Calculated properties

BaCaMgAsP (Cmc21), Tb on Ca's site, in the growth that favours it most; r2SCAN+rVV10 with HSE06 band edges (remark: further charges may be stable); midgap formation energy 0.05 eV
ordered ZnSe0.75S0.25 (P-43m), S-on-Zn antisite; DD-RSH-CAM; (+/2+) level relative to the valence band maximum 0.34 eV; (+/2+) level's depth below the conduction band minimum 2.87 eV; (0/+) level relative to the valence band maximum 0.78 eV; (0/+) level's depth below the conduction band minimum 2.44 eV; (-/0) level relative to the valence band maximum 2.08 eV; (-/0) level's depth below the conduction band minimum 1.14 eV
wurtzite AlN, Ti interstitial defect, in the growth that favours it most; r2SCAN with HSE06 band edges; defect formation energy at the valence band maximum (q = -2) 22.02 eV
Cu8Sr16O23 (1-10) surface (P-1), top layer Sr8O8, then Cu8O7, from the bulk band edges; hybrid DFT (HSE06); ionization potential (IP) 3.14 eV
wurtzite-stannite MgCu2SiSe4 (120) surface, top layer CuSe, then MgSe and Se; DFT (r2SCAN); vertical relaxation of surface copper (negative towards the centre of the slab) -0.60 Å; vertical relaxation of surface selenium (negative towards the centre of the slab) -0.01 Å
SmSeO3Cl (Pnma), Ce dopant on a Sm site; r2SCAN with HSE06 band edges; luminescence band width at 300 K for capture of an electron by the defect with charge +1 0.64 eV
BaZn2P2O8 (P2_1/c), Zn self-interstitial; r2SCAN with HSE06 band edges (remark: further charges may be stable); (0/2+) level relative to the valence band maximum 3.42 eV; (0/2+) level's depth below the conduction band minimum 2.70 eV
Sn4As3 (10-14) surface (R-3m), top layer Sn, then As; r2SCAN+rVV10; direction-averaged surface stress (tensile positive) 0.2 N/m
Ga2CoZr6 (11-20) surface (P-62m), top layer Zr, then 2 Zr and, on the other side, top layer 2 Zr, then CoGa2; DFT (r2SCAN); surface energy averaged over both terminations 1.68 J m⁻²; mean surface stress (f_xx + f_yy)/2 (tension positive) 1.1 N/m
MgV4O10·4H2O (P-1), (101) surface, ending in OH over H; r2SCAN+U; calculated surface gap 1.27 eV
hexagonal diamond Si (P63/mmc), Al on Si's site, in the growth that favours it most; r2SCAN with HSE06 band edges; defect formation energy at the valence band maximum (q = 0) 1.05 eV; defect formation energy at the valence band maximum (q = -1) 1.09 eV
TaCuBaSe4 (102) surface (P2_1/m), top layer Se (out of 3 Se), then Cu, Ta, Ba, Se, 2 Se (out of 3 Se) and 3 Se; r2SCAN+rVV10; filled surface-state level above E_v 0.39 eV; direction-averaged surface stress (tensile positive) 0.5 N/m
Ba3NF3 (P2_1/m), F self-interstitial; r2SCAN with HSE06 band edges (remark: further charges may be stable); luminescence band width at 300 K for capture of an electron by the defect with charge 0 0.45 eV
SnSrO3 (Imma), O vacancy defect, site 8g at 0.25 0.04 0.25; r2SCAN with HSE06 band edges (remark: further charges may be stable; The perfect crystal gains by a distortion that a defect or a carrier set off in another calculation, so it is probably unstable at 0 K, and these numbers are for the undistorted form); (+/2+) level relative to the valence band maximum 2.70 eV; (+/2+) level's depth below the conduction band minimum 0.77 eV; (0/+) level relative to the valence band maximum 2.73 eV; (0/+) level's depth below the conduction band minimum 0.74 eV
Zn2Si2As3P (11-1) surface (C2), top layer ZnAs, then SiAs, from the bulk band edges; DFT (r2SCAN); ionization potential (IP) 5.26 eV
Pd3CaP (011) surface (Aea2), top layer a half layer of Pd, then Pd and PdP; DFT (r2SCAN); workfunction 4.24 eV
Rb2AgAs3Se6 (P21/c), Sr on Ag's site, in the growth that favours it most; r2SCAN+rVV10 with HSE06 band edges (remark: further charges may be stable); defect formation energy at the valence band maximum (q = +1) 0.48 eV; defect formation energy at the valence band maximum (q = 0) 1.81 eV; defect formation energy at the valence band maximum (q = -1) 3.12 eV
MgZrN2 (R-3m), Al on Mg's site, in the growth that favours it most; r2SCAN with HSE06 band edges (remark: further charges may be stable); midgap formation energy 0.52 eV
ordered In1.5Al0.5O3 (R-3), Co dopant on an In site, in the growth that favours it most; r2SCAN with HSE06 band edges (remark: further charges may be stable); midgap formation energy 1.09 eV
PrPdZn (P-62m), dilute Mo solute; DFT (r2SCAN) (remark: it replaces Pd); solution energy E_sol at solute saturation 1.35 eV; solute misfit volume 0.9 Å³ per solute atom
zircon-type ZrSiO4, La dopant on a Zr site neighboring a P dopant on a Si site; hybrid DFT (HSE06); metastable (-/0) level relative to the valence band maximum 6.15 eV; metastable (-/0) level's depth below the conduction band minimum 0.30 eV; metastable (2-/-) level relative to the valence band maximum 5.45 eV; metastable (2-/-) level's depth below the conduction band minimum 1.01 eV
Ti5Al2N3 (0001) surface (R-3m), top layer Al, then Ti, N and Ti; DFT (r2SCAN); workfunction 4.01 eV
Sn2CdBeAs4 (I-4), Al dopant on a Sn site, site 2d at 0 0.5 0.75, in the growth that favours it most; r2SCAN+rVV10 with HSE06 band edges; midgap formation energy 0.14 eV
CsOH·3H2O (001) surface (P2_1/c), top layer H, then H, from the bulk band edges; hybrid DFT (HSE06); conduction band minimum below the vacuum level -0.09 eV
CaZr2TeO8 (Cmmm), Zr on Ca's site; hybrid DFT (HSE06) (remark: further charges may be stable); (0/2+) level relative to the valence band maximum 2.34 eV; (0/2+) level's depth below the conduction band minimum 1.60 eV
kagome FeSn (P6/mmm), (10-10) surface, ending in half a plane of FeSn over Sn; DFT (r2SCAN); E_surf 1.02 J m⁻²
rutile SnO2, migration of the Cl interstitial, charge state +1; hybrid DFT (HSE06) (remark: this method missed its lab check); migration barrier along [0 0 1] 0.75 eV
beta-Si3N4, C dopant on a N site neighboring a Ge dopant on a Si site; PBE0; binding energy for C_N• + Ge_Si× ⇌ (C_N-Ge_Si)• (> 0 is attractive) 0.30 eV; binding energy for C_N× + Ge_Si× ⇌ (C_N-Ge_Si)× (> 0 is attractive) 0.22 eV; binding energy for C_N′ + Ge_Si× ⇌ (C_N-Ge_Si)′ (> 0 is attractive) 0.23 eV
Gd2SiO5 (P2_1/c), neutral Gd vacancy defect, site 4e at 0.03 0.12 0.23, Gd-rich; DFT (r2SCAN); E_f 13.85 eV
antiperovskite Mn3NiN (Pm-3m), (111) surface, ending in Mn3Ni over N; DFT (r2SCAN); workfunction 4.50 eV
Cu2CaF9 (01-12) surface (P321), top layer CuF2, then F; DFT (r2SCAN) (remark: The electron affinity lies outside the usual range, so it may be wrong); vertical relaxation of surface copper (negative towards the centre of the slab) -0.52 Å
AlGa3Pt4Sr2 (001) surface (P-4m2), top layer Ga, then 2 Pt; DFT (r2SCAN); workfunction 4.63 eV